Within optB86b-vdW on r2SCAN geometries, substitutional Co on the Mo site in Al1 Mo3 in No. 223 is found to have a Co site moment, m(Co) of 0 μB.